Computed values

We ran HSE06 on γ''-NbNi₃ (I4/mmm, No. 139) ([001] axis strained by +2%, remaining dimensions unchanged) and found that its electronic DOS in a window of about ±0.2 eV centered on the Fermi energy is 0.275 states/eV per atom, its mean Fermi velocity ⟨vF⟩ is 5.950 10⁵ m/s, its E(ε) − E(0) is 4.873 meV atom⁻¹ and its uniaxial stress σ (positive in tension) is 6.468 GPa. When monoclinic Ba₂LaZrO₆ (barium lanthanum zirconium oxide) (C2/m, No. 12) (uniaxial strain ∥ [010]: -0.8%) is calculated with HSE06, the electronic DOS in a window of about ±0.2 eV centered on the Fermi energy is 0.831 states/eV per atom, the E(ε) − E(0) is 0.404 meV atom⁻¹ and the uniaxial stress σ (positive in tension) is -1.062 GPa.